Task: estimate the HSE06 result for BaLaTc2O5N (P4/mmm).
Answer: theoretical E_gap 2.1 eV

Q: What does r2SCAN+rVV10 give for H2Si6CO11 (Cm, monoclinic)?
A: The ρ is 1.79 g/cm^3 and the cohesive energy Ec is 6.16 eV per atom.

Task: estimate the r2SCAN result for La3Pd7Ge4 (C2/m, monoclinic).
Answer: magnetic moment 0.0 μ_B/atom

Task: estimate the r2SCAN result for fergusonite yttrium niobate (C2/c, monoclinic).
Answer: formation energy from the elements -3.5 eV per atom

Task: estimate the r2SCAN+rVV10 result for MgMn2Rh2P4 (P21/m).
Answer: ρ 5.94 g/cm^3, E_compound − E_competing phases 121 meV atom⁻¹, cohesive energy Ec 4.46 eV per atom and N(EF) 0.39 per eV per atom

Task: estimate the r2SCAN result for CeMnFeB6 (C2/m, monoclinic).
Answer: formation energy from the elements -0.5 eV per atom

Task: estimate the r2SCAN result for Mn22PdB6 (Fm-3m, cubic).
Answer: maximum atomic magnetic moment μ_max 3.55 μ_B, saturation magnetization 0.00 T and absolute DOS spin polarization at EF 0.00 %

Q: What does r2SCAN give for CoPd7S2 (P1, triclinic)?
A: The magnetic moment is 0.0 μ_B/atom.

Task: estimate the r2SCAN+DMFT at 600 K with a fixed double counting, paramagnetic result for HfNbMn4Al2 (P4/mmm, tetragonal) (double counting: fixed, bands: r2scan, kelvin: 600).
Answer: theoretical paramagnetic-phase band gap from dynamical mean-field theory 0.0 eV, largest long-lived local moment along one axis in paramagnetic DMFT 1.41 μ_B and largest DMFT instantaneous local moment m_inst along the spin quantisation axis 2.35 μ_B

Q: What does r2SCAN give for Sr3Y2P4 (Pmc2_1, orthorhombic)?
A: The ρ is 3.84 g/cm^3, the E_compound − E_competing phases is 44 meV atom⁻¹, the cohesive energy Ec is 4.51 eV per atom and the N(EF) is 0.05 per eV per atom.

Q: What does r2SCAN give for the (013) Zr4PtSi4 surface (Amm2, orthorhombic)?
A: The surface energy γ is 2.0 J/m2.

Task: estimate the r2SCAN result for ScPtZn2 (Pmmn, orthorhombic).
Answer: bulk modulus B0 122 GPa